Calculated properties

Within r2SCAN+rVV10, Ge2TeSeS5 (space group Cm) is found to have a density of 4.290 g cm⁻³, an average nearest-neighbour interatomic distance of 2.447 Å, an a-axis lattice constant of 15.58 Å, a unit cell dimension b of 3.564 Å, a lattice parameter c of 7.369 Å and an angle between the a and c axes of the conventional cell of 104.3 °.
The (001) surface of Co4GaSe8 (space group F-43m) (5.0 Å film) was studied in HSE06 (remark: doubtful: it includes the strain energy of another functional's geometry), where its surface formation energy equals 0.65 J/m².
Within MS-PBEl, the (010) surface of Hg3S2Te (space group Cc) (19.4 Å film) is found to have a calculated energy band gap of 0.19 eV.
Within WC, TiAu3Zn2 (space group P4/mmm) is found to have a magnetic moment of 0.14 μ_B/atom.